DFT results

According to DFT-r2SCAN, tetragonal platinum(II) sulfide (+5.4% [110]/[001] shear strain) has a min. optical phonon freq. at Γ (imag. as negative) of 107.4 cm-1. According to DFT-PBEsol, ordered BaSe$_{0.5}$S$_{0.5}$ [P4/mmm] (under biaxial strain of +3.6% in the (001) plane, other dimensions fixed) has a min. optical phonon freq. at Γ (imag. as negative) of 53.72 cm-1. At the GFN1-xTB (tight binding) level, CuAu-ordered GaP$_{0.5}$As$_{0.5}$ shows a min. optical phonon freq. at Γ (imag. as negative) of 75.30 cm-1. At the PET-OMAD-S (machine-learned potential) level, ordered Cd$_{0.5}$Hg$_{0.5}$Te [P3m1] (-2% uniaxial deformation along [11$\bar{2}$0]) shows a min. optical phonon freq. at Γ (imag. as negative) of 19.77 cm-1. At the PBE+D3(BJ) level, ordered AlSe$_{0.75}$S$_{0.25}$ [P3m1] (under biaxial strain of +1.6% in the (0001) plane, other dimensions fixed) shows a min. optical phonon freq. at Γ (imag. as negative) of 22.85 cm-1, an average ε$_{∞}$ of 6.435 and a direction-averaged n(0) of 2.537. At the PET-OMAD-S (machine-learned potential) level, Ba$_{2}$CaReS$_{6}$ [I4/m] shows a min. optical phonon freq. at Γ (imag. as negative) of 44.58 cm-1. According to DFT-PBE, 1T-rhodium ditelluride [P$\bar{3}$m1] (under biaxial strain of -2.4% in the (0001) plane) has a min. optical phonon freq. at Γ (imag. as negative) of 111.9 cm-1. At the PET-OMAD-S (machine-learned potential) level, ordered Zr$_{0.5}$Ti$_{0.5}$Ge [Cmmm] shows a min. optical phonon freq. at Γ (imag. as negative) of -55.02 cm-1.